Simulation summary

r2SCAN+rVV10 predicts that monoclinic Ac2CeCaP4 in P2/m has an enthalpy of formation of -1.57 eV per atom.
r2SCAN gives LaV2Ir2 in I4/mmm an enthalpy of formation of -0.60 eV per atom.
r2SCAN gives rhombohedral Ga2Co4MnV in R-3m an enthalpy of formation of -0.30 eV per atom.
r2SCAN predicts that hexagonal AlIrTa in P-62m has an enthalpy of formation of -0.72 eV per atom.
r2SCAN predicts that tetragonal Zn2AuSrSi in I4mm has an enthalpy of formation of -0.49 eV per atom.
r2SCAN predicts that orthorhombic Ir3RhNb4 in Pmmm has an enthalpy of formation of -0.56 eV per atom.
r2SCAN+rVV10 gives triclinic C6H9ClN4O5 in P-1 an enthalpy of formation of -0.19 eV per atom.
r2SCAN gives orthorhombic Pt5RhY6 in Immm an enthalpy of formation of -1.21 eV per atom.